With PBE, we obtain for a (110)-oriented surface of BiBa$_{4}$As (P4/nmm) (another cut) a surface energy of 0.39 J/m².

With r2SCAN, we obtain for β-ZnPd (P4/mmm) an energy of formation of -0.60 eV per atom.

With HSE06, we obtain for CsBe2BS4 (Ima2) a computed band gap of 4.22 eV.

Calculations on microporous SiO$_{2}$ (IZA code ATO) at 264 K under a pressure of 3.5 bar with PBE-D3(BJ) yield an energy above the quartz form of 8.5 kJ/mol per T.

With RPBE, we obtain for a (210)-oriented surface of RhMoP (Pnma) an adsorption energy of N by RPBE of -0.12 eV, an adsorption energy of O by RPBE of -0.93 eV and an adsorption energy of N less that of O by RPBE of 0.80 eV.

With r2SCAN, we obtain for BaFeO3 (R3m) a computed least direct gap of 0.85 eV.

With r2SCAN, we obtain for interstitial H in UZrB24 (R-3m) a binding energy of one added H atom of -1.29 eV, a volume that one added H atom takes up of 2.5 Å³ and a change of the cell's net moment with one H atom added of 0.05 μB.

Calculations on a (10$\bar{1}$)-oriented surface of TlCsF$_{2}$ (P2$_{1}$/m) with DD-RSH-CAM, with the vacuum from r2SCAN+rVV10 yield an ionisation energy by DD-RSH-CAM of 6.25 eV and an electron affinity by DD-RSH-CAM of 0.03 eV.

With PBE, we obtain for the (010) surface of BaLa4InN4 (Cmmm) a surface energy of 0.15 J/m².

Calculations on Zn3(AsO4)2 (P21/c) with r2SCAN yield a density of 4.58 g/cm³, an energy above competing phases of 6 meV/atom and a cohesive energy of 4.05 eV/atom. Experimentally, Zn3(AsO4)2 (phase not stated) has a density of 4.913 g/cm³ (288 K).

With r2SCAN, we obtain for HfGeS (P4/nmm) a net moment of 0.00 μB per atom.

Calculations on K$_{2}$H$_{2}$TeO$_{5}$ (P$\bar{1}$) with r2SCAN yield an electronic permittivity by r2SCAN of 2.46.